crystal  symmetry  system  method  remark  result
tetragonal aluminum monoxycarbide (Al<sub>2</sub>CO)  I-42d, #122  neutral H<sub>i</sub>, 32-atom supercell, elemental reference states  SCAN  doubtful: it includes the strain energy of another functional's geometry  energy of formation 2.12 eV
cubic Pd<sub>3</sub>S<sub>4</sub>  Fd-3m, #227  Se<sub>S</sub>, substitution level 1/32  GGA-PBEsol  -  electronic DOS in a window of about ±0.4 eV centered on the Fermi energy 0.438 states/eV per atom
Ag5InSn  P4/mmm  neutral In vacancy, 28-atom cell, from the pure elements  HSE  doubtful: it includes the strain energy of another functional's geometry  energy of formation 1.10 eV
orthorhombic AgCu<sub>7</sub>  Cmmm, #65  neutral V<sub>Ag</sub>, supercell of 32 atoms  BEEF-vdW  -  electronic DOS in a window of about ±0.4 eV centered on the Fermi energy 0.294 states/eV per atom
tetragonal In<sub>4</sub>AlP<sub>5</sub> (100)  I-4m2, #119  8.2-Å-thick slab  HSE  -  electron affinity χ 3.74 eV
orthorhombic Sc<sub>2</sub>InF<sub>7</sub>  Cmmm, #65  -  HSE06+BSE  -  ground-state direct-exciton binding energy 0.931 eV; reflectance at 589 nm 8.199 %; refractive index at 589 nm 1.802
tetragonal HgGeSb<sub>2</sub> (110)  I-42d, #122  6.7-Å-thick slab  GAM  -  electronic DOS in a window of about ±0.2 eV centered on the Fermi energy 0.276 states/eV per atom
trigonal palladium silicide (Pd<sub>2</sub>Si)  P31m, #157  Li<sub>Si</sub> (site 2 of 2), substitution level 1/9  r²SCAN  doubtful  substitutional energy 0.78 eV
Ge2N2O  Cmc21  Br substituting for N, 1 in 16  r2SCAN+SOC  -  substitutional energy 4.21 eV
Ta3Nb2V2N7  P3m1  Sn substituting for Nb (site 1 of 2), 12.5% Sn  HSE  doubtful  net spin magnetisation per cell 0.000 μ_B; largest on-site spin moment 0.001 μ_B
uranyl metaborate (UB<sub>2</sub>O<sub>6</sub>)  -  Be<sub>B</sub> in a sheet, substitution level 1/6  N12  -  net spin magnetisation per cell 1 μ_B; largest on-site spin moment 0.276 μ_B
TaCrP  P31m  neutral Cr vacancy, 27-atom cell, from the pure elements  SevenNet-l3i5 (machine-learned potential)  -  energy of formation 0.64 eV